Simulation summary

Task: estimate the PBE+D3(BJ) result for a two-dimensional structure of PbI2 (+2% biaxial strain in its plane).
Answer: lowest optical phonon at the zone centre (negative if imaginary) 59.12 cm⁻¹

Task: estimate the DFT (r2SCAN) result for a two-dimensional structure of MoTe2.
Answer: lowest optical phonon at the zone centre (negative if imaginary) 117.6 cm⁻¹